Crystal & Symmetry & System & Theory & Remark & Result \\
\hline
cubic Bi₅S₈ & F4̄3m, cubic & neutral Bi vacancy defect (VBi) (6-fold site), 26-atom supercell & DFT-r2SCAN & - & N(E) within ~0.4 eV of EF 0.547 states/eV per atom \\
In8PAs7 & Pm & neutral As vacancy (site 5 of 7), 32-atom cell, from the pure elements & SevenNet-0 (machine-learned potential) & - & defect formation enthalpy ΔHf 1.6 eV \\
cubic NaMoF₆(001) slab & Fm3̄m, cubic & 12.6 Å thick layer & DFT-r2SCAN & - & average distance from each atom to its closest neighbor 1.923 angstrom; geometric slab thickness excluding atomic radii 12.14 angstrom; smallest interatomic separation 1.824 angstrom \\
monoclinic La₂ZnPtO₆(010) slab & P2₁/c, monoclinic & 11.4 Å thick layer & HISS & doubtful: it includes the strain energy of another functional's geometry & surface energy 1.5 J/m2 \\
monoclinic AsP & P2/m, monoclinic & 2D sheet, 1 layer thick & optB88-vdW & - & ionization potential (IP) 5.8 eV \\
Zr4TeSe3 & Pmm2 & - & SevenNet-0 (machine-learned potential) & - & compression modulus 94 GPa \\
Si2GeC3 & Cm & - & DFT-r2SCAN & - & ΔHf -0.1 eV per atom \\
rhombohedral BaPdCuSi(112̄0) slab & R3m, rhombohedral & 6.3 Å thick layer & MS1 & doubtful: it includes the strain energy of another functional's geometry & surface energy 0.8 J/m2 \\
Zr6Si2O15F & P1 & middle pair & optB88-vdW & doubtful: it includes the strain energy of another functional's geometry & binding energy Eb of the defect pair (negative for attraction) 0.032 eV \\
Y₃Zn₂Ga & - & thin film exposing the (110) face, ≈8-Å-thick layer & DFT-PBEsol & - & lattice constant a 4.971 angstrom; lattice parameter b 10.63 angstrom; average distance from each atom to its closest neighbor 2.988 angstrom; thickness t measured between outermost atomic centres 4.951 angstrom \\
orthorhombic ZrFe₂OsB₂ & Cmmm, orthorhombic & - & DFT-HSE06 & - & magnetic moment 0.8 μ_B/atom \\
tetragonal Pt₃Pd₂ & I4/mmm, tetragonal & - & PET-OMat-S (machine-learned potential) & - & frequency of the lowest Γ-point optical mode (negative values denote imaginary frequencies) 57.56 1/cm \\
cubic Laves phase lanthanum dialuminide & Fd3̄m, cubic & Ga incorporated on the Al sublattice (GaAl), substitution level 1/16 & vdW-DF3-opt1 & doubtful: it includes the strain energy of another functional's geometry & ΔE_sub -0.1 eV \\
HfZr5In4 & P4/mmm & (110) surface, 8.8 Å film & DFT-r2SCAN & - & N(E) within ~0.2 eV of EF 1.057 states/eV per atom \\
Sr2RhCoSi2 & P-4m2 & neutral Sr vacancy, 24-atom cell, from the pure elements & r²SCAN+rVV10 & - & defect formation enthalpy ΔHf 2.7 eV \\
CaPd2NiGa4 & R-3m & - & DFT-r2SCAN & - & ΔHf -0.5 eV per atom \\